CsKMgF₄ (cesium potassium magnesium fluoride) (I4mm)
functional: r2SCAN meta-GGA
magnitude of C_Q(K): 2.09 MHz
highest-frequency K NQR line: 1.05 MHz
electric field gradient (EFG) V_zz at magnesium nuclei: -1.08 ×10²¹ V/m²
EFG asymmetry parameter η at the Mg site: 0.00
magnitude of C_Q(Mg): 5.19 MHz
highest-frequency Mg NQR line: 1.56 MHz

K2ZrI6 (R-3)
functional: r²SCAN+rVV10
magnitude of C_Q(Zr): 2.03 MHz
highest-frequency Zr NQR line: 0.608 MHz
electric field gradient (EFG) V_zz at iodine nuclei: 19.2 ×10²¹ V/m²
EFG asymmetry parameter η at the I site: 0.13
magnitude of C_Q(I): 320 MHz
highest-frequency I NQR line: 95.6 MHz

Ba₂LaNbO₆ (barium lanthanum niobium oxide) (C2/m)
functional: r2SCAN meta-GGA
magnitude of C_Q(La): 26.7 MHz
highest-frequency La NQR line: 5.47 MHz
electric field gradient (EFG) V_zz at niobium nuclei: -0.81 ×10²¹ V/m²
EFG asymmetry parameter η at the Nb site: 0.95
magnitude of C_Q(Nb): 6.24 MHz
highest-frequency Nb NQR line: 0.959 MHz

DySI (Pmmn)
functional: r²SCAN+rVV10
magnitude of C_Q(I): 183 MHz
highest-frequency I NQR line: 54.4 MHz